Simulation summary

formula	symmetry	theory	remark	result
BiSn3As4	Cmmm	r2SCAN+rVV10	-	plasma frequency ω_p 6.63 eV; r.m.s. Fermi speed 10.5 ×10⁵ m/s; ρ·λ 12.5 ×10⁻¹⁶ Ω m²; lowest Drude plasma frequency 6.30 eV; largest principal value of ω_p 6.93 eV; product of resistivity and electron mean free path along the most favourable axis 12.2 ×10⁻¹⁶ Ω m²
BiMnO5P	P2_1/c	r2SCAN+U	-	band gap pressure coefficient -19.3 meV/GPa; calculated V(dE_g/dV) 1.51 eV; normalized volume derivative of the magnetic moment, (V/M)(dM/dV) 0.01; bulk modulus under hydrostatic loading 78.4 GPa
ZrCu2TeSe2	C2/m	r2SCAN shifted to the HSE06 gap	-	b-axis refractive index at 589 nm 3.45; RI at 589 nm (40° from the c axis) 3.72; refractive index at 589 nm in a direction 31° from the a axis 4.00
Zr3Pt2CuAl3	P-62m	r²SCAN	-	Re ε_r at 633 nm wavelength -2.0; ε″(633 nm) 27
TcZn2Br8	C2/m	r2SCAN+rVV10	-	mean atomic volume 29 Å³ per atom
GaRh2Mg4Si	P-6m2	r²SCAN	-	elastic shear modulus 47.9 GPa; Young's modulus of elasticity 123 GPa; ν 0.28; density 4.85 g/cm3; bulk modulus under hydrostatic loading 86.0 GPa; universal elastic anisotropy (A_U) 0.42
CaB4S7	Pmn2_1	r²SCAN	-	mean atomic volume 16 Å³ per atom
YCu2Sb2O4Se2	I4/mmm	r2SCAN+rVV10	-	electric field gradient V_zz at Sb -18.0 ×10²¹ V/m²; Sb-site field-gradient asymmetry parameter 0.00; magnitude of C_Q(Sb) 236 MHz; highest zero-field quadrupole resonance frequency of the Sb nuclei 70.8 MHz; electric field gradient V_zz at O 7.73 ×10²¹ V/m²; O-site field-gradient asymmetry parameter 0.90
NiSr2SbO6	C2/m	r2SCAN+U	-	nickel 3d occupation number per atom 8.0; occupied Ni 3d band center relative to the Fermi level -3.51 eV; antimony 5s occupation number per atom 0.6; occupied Sb 5s band center relative to the Fermi level -8.29 eV; antimony 5p occupation number per atom 1.0; occupied Sb 5p band center relative to the Fermi level -4.83 eV
Y5In3Al	P63/mcm	r²SCAN	-	aluminum 3p occupation number per atom 2.0; occupied Al 3p band center relative to the Fermi level -2.02 eV
AuCaSrSb	F-43m	r2SCAN+rVV10	-	DOS effective mass m_d* of the conduction band 1.6 m_0; N_c at 300 K 4.9e+19 per cm³; energy separation between the two lowest conduction bands 0.51 eV; hole eff. mass 0.15 m_0; density-of-states mass m_d* for holes 0.74 m_0; effective density of states in the valence band at 300 K 1.6e+19 per cm³
Bi3In2Mg2	P-1	r2SCAN+rVV10	metallic, and in good metals electrons carry most of the heat	Pugh ratio (K/G) 2.78; longitudinal sound velocity 2.76 km/s; shear wave velocity 1.36 km/s; average sound velocity 1.53 km/s; Debye temperature (Θ_D) 148 K; κ_L,min 0.32 W/m-K
Cu2CsSbCl6	R-3	HSE	-	calculated lowest direct bandgap 3.50 eV; calculated energy gap including spin-orbit interaction 3.15 eV; calculated SOC-corrected minimum direct gap 3.29 eV
Ca4GaSnN2	Amm2	r²SCAN	-	interband part of Im ε(ω) at a photon energy of 0.5 eV 25; interband part of Im ε(ω) at a photon energy of 0.75 eV 9.5; interband part of Im ε(ω) at a photon energy of 1 eV 8.7; interband part of Im ε(ω) at a photon energy of 1.25 eV 7.7; interband part of Im ε(ω) at a photon energy of 1.5 eV 6.1; interband part of Im ε(ω) at a photon energy of 2 eV 6.8
PtRb2S2	Cmc2_1	r2SCAN+rVV10	-	average electron effective mass 0.82 m_0
Hg3RuF6	P-31m	r²SCAN	-	mean Hg Bader volume 22.8 Å³; mean Ru Bader volume 9.4 Å³; mean F Bader volume 14.4 Å³